We ran hybrid DFT (HSE06) on the point defect N_C (site 3 of 3) in Zr2Ta3C5 (C2/m) (1 out of 15) and found that its density of states within about 0.4 eV of the Fermi level is 0.193 states/eV per atom.
When the point defect V_Y⁰ in La3YIn4 (P4/mmm) (32-site supercell) is calculated with DFT (r2SCAN), the density of states within about 0.4 eV of the Fermi level is 0.736 states/eV per atom.
We ran r2SCAN+rVV10+SOC on MgSc2Hf (P4/mmm) and found that its density of states within about 0.4 eV of the Fermi level is 0.964 states/eV per atom.
We ran hybrid DFT (HSE06) on the point defect V_Ta⁰ in Ta2PtAl3 (R-3m) (24-site supercell) and found that its density of states within about 0.4 eV of the Fermi level is 0.344 states/eV per atom.
We ran DFT-PBEsol on the point defect V_Au⁰ (site 1 of 2) in Ba2Au3Cu (Fmmm) (36-site supercell) and found that its density of states within about 0.4 eV of the Fermi level is 0.415 states/eV per atom.
We ran r2SCAN+rVV10 on Sc2Rh4Cu2B (I4/mmm) and found that its density of states within about 0.4 eV of the Fermi level is 0.334 states/eV per atom.
When the point defect V_Pt⁰ (4-fold site) in Y2Pt3CuGe4 (P-4m2) (30-site supercell) is calculated with r2SCAN+SOC, the density of states within about 0.4 eV of the Fermi level is 0.404 states/eV per atom.
We ran vdW-DF2 on the point defect Mn_Co in inverse Heusler Fe2CoGe (1 out of 8) (remark: doubtful) and found that its density of states within about 0.4 eV of the Fermi level is 0.737 states/eV per atom, its spin polarisation near the Fermi level is -1.09 %, its net spin moment of the cell is 37.93 μB and its largest spin moment on one atom is 2.620 μB.
When the point defect Ar_i⁰ in ZnNbF6 (P312) (24-site supercell) is calculated with DFT (r2SCAN), the density of states within about 0.4 eV of the Fermi level is 0.551 states/eV per atom.
When Pt substituting for Pd (site 2 of 3) in Pd3Au2Cu3 (Pmmm) (1 in 12) is calculated with DFT (r2SCAN), the density of states within about 0.4 eV of the Fermi level is 0.468 states/eV per atom.
When the point defect Ag_Au (11-fold site) in MgAu7Al2 (Fmmm) (1 out of 21) is calculated with DFT (r2SCAN), the density of states within about 0.4 eV of the Fermi level is 0.282 states/eV per atom.
When the point defect Sn_Mo⁰ (site 2 of 2) in Mo2SnSe6 (Cm) (27-site supercell) is calculated with rVV10, the density of states within about 0.4 eV of the Fermi level is 0.437 states/eV per atom.
When TaNb3Ni16Al4 (P-43m) is calculated with hybrid DFT (HSE06), the density of states within about 0.4 eV of the Fermi level is 0.624 states/eV per atom.
We ran DFT (r2SCAN) on the point defect Sn_Ga in Ir3Ga2Al (P4/mmm) (1 out of 8) (remark: doubtful: the average over energy may be far from the value at the Fermi level itself, and can even change the other way) and found that its density of states within about 0.4 eV of the Fermi level is 0.260 states/eV per atom.
When a neutral Cr vacancy in CrIr2Rh (I4/mmm) (32-atom cell) is calculated with hybrid DFT (HSE06), the density of states within about 0.4 eV of the Fermi level is 0.690 states/eV per atom, the spin polarisation near the Fermi level is 18.44 %, the net spin moment of the cell is 18.01 μB and the largest spin moment on one atom is 3.218 μB.
When the point defect Co_Ni (next to 12 Ni) in CrNi3 (P4/mmm) (1 out of 27) is calculated with DFT-PBEsol, the density of states within about 0.4 eV of the Fermi level is 1.427 states/eV per atom, the spin polarisation near the Fermi level is -11.93 % and the largest spin moment on one atom is 1.613 μB.
When Pt2Al3 (P-3m1) is calculated with r2SCAN+rVV10, the density of states within about 0.4 eV of the Fermi level is 0.180 states/eV per atom.
When Ru9Zn7Sb8 (Fm-3m) is calculated with hybrid DFT (HSE06), the density of states within about 0.4 eV of the Fermi level is 0.401 states/eV per atom.
We ran DFT (r2SCAN) on Sn4GeSi9 (Cm) and found that its density of states within about 0.4 eV of the Fermi level is 0.156 states/eV per atom.
When the point defect Cd_Mg in MgYCu (C2/m) (1 out of 12) is calculated with DFT-PBEsol, the density of states within about 0.4 eV of the Fermi level is 0.722 states/eV per atom.
When V2MoRu (P4/mmm) is calculated with r2SCAN+SOC, the density of states within about 0.4 eV of the Fermi level is 0.613 states/eV per atom.
We ran DFT (r2SCAN) on Ca2Cu4GaSi3 (P-4m2) and found that its density of states within about 0.4 eV of the Fermi level is 0.380 states/eV per atom.
When Be substituting for Si in CrB-type ScSi (Cmcm) (1 in 14) is calculated with hybrid DFT (HSE06), the density of states within about 0.4 eV of the Fermi level is 0.409 states/eV per atom.
We ran DFT-PBEsol on the point defect V_Sc⁰ in Sc3PtGa5 (P-62m) (27-site supercell) and found that its density of states within about 0.4 eV of the Fermi level is 0.369 states/eV per atom.
When BaZn2Al4Ga (Immm) is calculated with HSEsol, the density of states within about 0.4 eV of the Fermi level is 0.232 states/eV per atom.
When the point defect As_S (next to 1 Nb and 2 Ta) in TaNb2WS8 (Pmm2) (1 out of 16) is calculated with HISS+SOC, the density of states within about 0.4 eV of the Fermi level is 0.339 states/eV per atom.
We ran r2SCAN+rVV10 on NiGa5 (I4/mcm) (remark: doubtful) and found that its density of states within about 0.4 eV of the Fermi level is 0.229 states/eV per atom.
When YMgZn11 (P1) (long dopant–dopant distance) is calculated with vdW-DF, the density of states within about 0.4 eV of the Fermi level is 0.241 states/eV per atom.
When WMoCrC3 (Amm2) is calculated with DFT-PBEsol (remark: doubtful: it relaxed to a cell whose proportions differ from the given one's by over 8%), the density of states within about 0.4 eV of the Fermi level is 0.256 states/eV per atom, the shear modulus (Hill average) is 262.9 GPa, the Young's modulus (Hill average) is 639.1 GPa, the Poisson's ratio (Hill average) is 0.215, the longitudinal speed of sound in a polycrystal is 8.251 km/s and the transverse speed of sound in a polycrystal is 4.968 km/s.
When the point defect Hf_Ti in TiW7 (Im-3m) (1 out of 4) is calculated with DFT (r2SCAN), the density of states within about 0.4 eV of the Fermi level is 0.427 states/eV per atom.
When the point defect Cu_Pt⁰ (next to 3 Au, 6 Cu and 3 Pt) in Pt3Au2Cu4 (C2/m) (36-site supercell) is calculated with r2SCAN+SOC, the density of states within about 0.4 eV of the Fermi level is 0.418 states/eV per atom.
When the point defect Pb_Mg (site 1 of 5) in Mg15Y (P-6m2) (1 out of 45) is calculated with DFT (LDA), the density of states within about 0.4 eV of the Fermi level is 0.447 states/eV per atom.